compound & symmetry & method & atomic volume [Å3/atom] \\
\hline
cubic YLuO3 & Pm-3m, cubic & TPSS & 14.2 \\